DFT results

Within hybrid DFT (HSE06), P substituting for Se (site 5 of 5) in SnGe5SSe5 (Pm) (1/10 substitution) is found to have a computed gap between filled and empty levels of 0.000 eV.
Within HSE06+D3(BJ), Sb substituting for Sn (next to 3 S and 3 Se) in SnGeSSe3 (P3m1) (25% Sb substitution) is found to have a computed gap between filled and empty levels of 0.000 eV.